Simulation summary

Crystal, Space group, Functional, States at the Fermi level [per eV per atom]
Pd₅ZnSi, #123, r2SCAN meta-GGA, 0.36
TiCoPdSn, #119, r2SCAN meta-GGA, 0.39
SrRh₂B₂, #70, r2SCAN meta-GGA, 0.18
Ca₂AuGa₃, #8, r2SCAN meta-GGA, 0.40
NaTlMn2I8, P-3, r2SCAN+U+rVV10, 0.44
Sc₆Sn₂O, #164, r2SCAN meta-GGA, 0.56
Ta₆CoGa₂, #189, r2SCAN meta-GGA, 0.52
SrAg2Au, R3m, r2SCAN meta-GGA, 0.31